We ran PBEsol on N₃NbTaTi (P3m1) (at 6 GPa) and found that its calculated energy gap is 0.0 eV.
When AsBrC (R3m) is calculated with HSE06+D3, the calculated energy gap is 4.0 eV.
When Al₆As₃In₂Sb₅ (P3m1) (-1% biaxial strain in the (0001) plane) is calculated with PBEsol, the calculated energy gap is 0.0 eV.
We ran HSE06 on Ge₃Sc₅ (P6₃/mcm) (+2.4% uniaxial strain along [1-100]) and found that its calculated energy gap is 0.0 eV.